According to r2SCAN, a (001) film of Au5Ag6Ga (about 12 Å thick ({110} on the underlying tetragonal axes), with Li for the outermost Ag) has a calculated band gap of 0.00 eV.
According to HISS, GaAl$_3$N$_3$As in P3m1 has a density of states within about 0.4 eV of the Fermi level of 0.058 states/eV per atom.
According to vdW-DF2, Ga$_8$P$_4$AsNSb$_2$ in Cm has a density of states within about 0.4 eV of the Fermi level of 0.101 states/eV per atom.
At the LDA level, neutral interstitial O in MgZrGe$_2$O$_7$ in C2 (33-site supercell) shows a net spin moment of the cell of 2 μB and a largest spin moment on one atom of 1.331 μB.
According to TASK, a neutral vacancy on the Rh sublattice in a sheet of RhGaSe$_3$ (20-site supercell) (remark: doubtful: the cell, or its vacuum, may be too small for this result) has a net spin moment of the cell of 1 μB and a largest spin moment on one atom of 0.291 μB.
At the r2SCAN level, Zn incorporated on the Cu sublattice in YCuOSe in P4/nmm (on 1 of 8 sublattice sites) shows a substitution energy of 1.33 eV.
According to OFR2, a neutral Ag-on-Sn antisite in Ag$_3$SnSe$_3$ in R$\bar{3}$ (28 atoms per supercell, pure elements as reference) (remark: doubtful: it includes the strain energy of another functional's geometry) has a defect formation energy of 0.96 eV.
According to PET-OMat-S (machine-learned potential), Ba$_4$RhP in P$\bar{1}$ has a volume of 49.3 Å³ per atom.